crystal & symmetry & case & observed & method & remark & calculated bandgap energy [eV] \\
\hline
ordered TiSSe$_{0.5}$Te$_{0.5}$ & P3m1 & - & - & HISS+SOC & - & 0.00 \\
Al5As2Sb3 & R-3m & - & - & HSE12 & - & 0.00 \\
D022 niobium trialuminide & - & - & NbAl3 (tI8 (Al3Ti type), I4/mmm): band gap = 0 eV (a metal, no gap) & HSEsol & - & 0.00 \\
SrCu$_2$Te$_2$ & I4/mmm & uniaxial ε_[100] = +2.4%, ε$_⊥$ = 0 & - & HSE12s+SOC & - & 1.03 \\
MgSnSe$_3$ & R$\bar{3}$ & - & - & DFT-HSE06 & - & 0.91 \\
SrNiSi$_3$ & Fmm2 & - & - & DFT-HSE06 & - & 0.00 \\
InMnGaF$_6$ & P312 & (0001) biaxial strain, ε = -3% & - & mTASK & - & 5.24 \\
CdAlF6 & R-3m & on the lattice of CdTlF6 & - & HSE12s & - & 0.00 \\
ZrSn$_2$S$_3$Se$_3$ & P3m1 & ε_[11$\bar{2}$0] = -0.75%, uniaxial & - & GW (G0W0@r2SCAN) & - & 1.37 \\
Ba$_2$InSn$_3$ & Cm & - & - & DFT-HSE06 & doubtful: it relaxed to a cell whose proportions differ from the given one's by over 8% & 0.00 \\
Zn2STe & P3m1 & - & ZnS0.5Te0.5 (alloy): band gap = 2.36 eV & DFT-HSE06 & - & 1.23 \\
BaCa$_2$S$_3$ & Immm & - & - & evGW0@PBEsol & - & 3.54 \\